DFT results

| crystal | system | theory | remark | result |
|---|---|---|---|---|
| bare (110) surface of InP | band of the umbrella of CH3 bonded to N (mixed with the antisymmetric deformation of CH3 bonded to Si; 2 modes per cell) at the reacting site after the step SiMe3(NMe2) → SiMe3* + NMe2*, 1.5 nm² cell | PBEsol | the product may have lower forms | intensity-weighted mean harmonic frequency 1367 cm-1 |
| interstitial H atom near the interface of a HfSiO4 layer on Si(001) | 3.7 Å into the Si from interface 1, the upper (001) face of Si against HfSiO4, bonded to 2 Si at charge +1, bonded to 1 Si at charge -1 | r2SCAN | one site in one model; a metastable level in HSE06; its depth differs with its charge; the same calculation in HSE06 missed its lab check | ε(+1/0) − E_VBM, Si 0.41 eV |
| H2O adsorbed on Mo(110) precovered with 1.1 PhMe per nm² | 1.75 nm² cell | optB88-vdW//rev-vdW-DF2 | the same calculation in rev-vdW-DF2 missed its lab check on clean surfaces; the clean surface's cell may differ in width | adsorption energy penalty vs. the clean surface (positive = weaker binding) 0.04 eV |
| amorphous Si2N2O with surface densities of 1.7 NH2, 3.4 OH and 3.4 NH per nm² | O atom (bonded to C, and to Si of the surface; accepting an H bond from O) of intact adsorbed acetone, coverage 0.85 per nm² | r2SCAN ΔSCF on r2SCAN+rVV10 geometries | its lab check passed, but had no case like this; one small patch, and a learned potential made the glass; the surface is metastable, as it has a lower form | BE(O 1s) relative to E_vac of the surface prior to adsorption (single-line experimental calibration) 536.87 eV; ΔBE(O 1s) vs. the substrate peak 0.52 eV; initial-state part of BE(O 1s) − BE(substrate O 1s) 0.33 eV; ΔBE_final(O 1s) vs. substrate peak 0.19 eV |